Calculated properties

PBEsol on HSE06 geometries gives Al on Hf's site next to interstitial Cu in monoclinic HfO2 [P21/c] (charge +3, spin 1/2, about C1 symmetry, nucleus: O with 1 Cu at 1.80 Å, 1 Al at 2.18 Å and 2 Hf at 2.23 to 2.36 Å, 2.61 Å from the atom with the most spin) a ¹⁷O isotropic hyperfine coupling constant of -2.75 MHz, an anisotropic part b of the ¹⁷O hyperfine interaction (A∥ = a_iso + 2b) of -6.82 MHz, an e²qQ/h for ¹⁷O of -6.48 MHz and a spin density integrated over the atom's Voronoi cell of 0.042 electrons.
PBEsol on HSE06 geometries predicts that the lanthanum–lanthanum complex (La_Al–La_Al) in α-aluminum(III) oxide (charge +1, spin 1/2, about C1 symmetry, nucleus: O with 2 Al at 1.88 to 1.94 Å and 2 La at 2.20 to 2.41 Å, 2.16 Å from the atom with the most spin) has a ¹⁷O isotropic hyperfine coupling constant of -41.3 MHz, an anisotropic part b of the ¹⁷O hyperfine interaction (A∥ = a_iso + 2b) of -52.0 MHz, an e²qQ/h for ¹⁷O of -4.42 MHz and a spin density integrated over the atom's Voronoi cell of 0.318 electrons.
r²SCAN on HSE06 geometries gives selenium on the oxygen site in monoclinic zirconium(IV) oxide (charge +3, spin 1/2, on the O site with 3 Zr at a mean 2.09 Å, about C1 symmetry, nucleus: O with 3 Zr at 2.07 to 2.18 Å, 2.49 Å from the atom with the most spin) (remark: this charge is never the stable one; in a test radical the isotropic part was over 25% off the all-electron value) a ¹⁷O isotropic hyperfine coupling constant of -36.1 MHz and an anisotropic part b of the ¹⁷O hyperfine interaction (A∥ = a_iso + 2b) of -22.0 MHz.